Simulation summary

r2SCAN+D3(BJ) run on AtCl3 [Cmc21] finished: longest At–X distance (X = first-shell neighbor) = 2.768 Å
r2SCAN+D3(BJ) run on BiSAt [P21/m], +4.5% [100] uniaxial strain finished: longest At–X distance (X = first-shell neighbor) = 3.414 Å, strain averaged over the two transverse directions = -0.996 %
hybrid DFT (HSE06) run on ordered Cs0.4Li0.6At [C2/m], +1.2% (100) biaxial strain finished: longest At–X distance (X = first-shell neighbor) = 2.872 Å, lattice strain Δd/d_0 of the (100) planes = -1.111 %